{"formula": "Ba2Sn2Sb2As", "sg": "C2/m, no. 12", "xc": "r²SCAN+rVV10", "computed band gap [eV]": 0.00}
{"formula": "C13H17N3O", "sg": "P21, no. 4", "xc": "r²SCAN+rVV10", "computed band gap [eV]": 3.72}
{"formula": "Li8Mn4O11", "sg": "P1, no. 1", "xc": "HSE06", "computed band gap [eV]": 3.32}
{"formula": "Li4Y3PuTe8", "sg": "R-3m", "xc": "HSE06", "computed band gap [eV]": 1.35}
{"formula": "ZrCrPt14", "sg": "P4/mmm, no. 123", "xc": "r²SCAN", "computed band gap [eV]": 0.00}
{"formula": "CoV2S4", "sg": "C2/m", "xc": "HSE06", "computed band gap [eV]": 0.98}
{"formula": "Sr3YSn6", "sg": "R-3c, no. 167", "xc": "r²SCAN", "computed band gap [eV]": 0.00}
{"formula": "Ca3Mg3In2", "sg": "P-62m, no. 189", "xc": "r²SCAN", "computed band gap [eV]": 0.00}
{"formula": "V3MnFe2", "sg": "Cmmm, no. 65", "xc": "r²SCAN", "computed band gap [eV]": 0.00}
{"formula": "MoMnCo", "sg": "Imma, no. 74", "xc": "r²SCAN", "computed band gap [eV]": 0.00}
{"formula": "CsPb2CeCl8", "sg": "P2/m, no. 10", "xc": "HSE06", "computed band gap [eV]": 3.98}
{"formula": "Ag2CuAlS4", "sg": "I-4, no. 82", "xc": "r²SCAN", "computed band gap [eV]": 0.00}
{"formula": "Cs2RbInCl4", "sg": "P2/m, no. 10", "xc": "HSE06", "computed band gap [eV]": 4.09}
{"formula": "KMn(SO4)2", "sg": "C2/m", "xc": "r²SCAN+U", "computed band gap [eV]": 1.49}
{"formula": "TiCu6Al6", "sg": "Immm, no. 71", "xc": "r²SCAN", "computed band gap [eV]": 0.00}
{"formula": "NdIr2Ge2", "sg": "P4/nmm", "xc": "r²SCAN", "remark": "4f levels left out", "computed band gap [eV]": 0.00}
{"formula": "Sc2Cr3Si4", "sg": "P21/c, no. 14", "xc": "r²SCAN", "computed band gap [eV]": 0.00}
{"formula": "Li4YTaO6", "sg": "C2, no. 5", "xc": "HSE06", "computed band gap [eV]": 5.91}
{"formula": "Fr2AuAsCl6", "sg": "Fm-3m, no. 225", "xc": "HSE06", "computed band gap [eV]": 0.80}
{"formula": "TlCuTc2O8", "sg": "C2/m, no. 12", "xc": "HSE06", "computed band gap [eV]": 1.38}
{"formula": "LuMoO4Br", "sg": "P-1", "xc": "HSE06", "computed band gap [eV]": 3.02}
{"formula": "Ba2FeSe3", "sg": "Pnma, no. 62", "xc": "HSE06", "computed band gap [eV]": 2.46}
{"formula": "PbAcPuO6", "sg": "P-31c, no. 163", "xc": "r²SCAN+U", "computed band gap [eV]": 1.68}
{"formula": "MgAu8Al2", "sg": "C2/m, no. 12", "xc": "HSE06", "computed band gap [eV]": 0.00}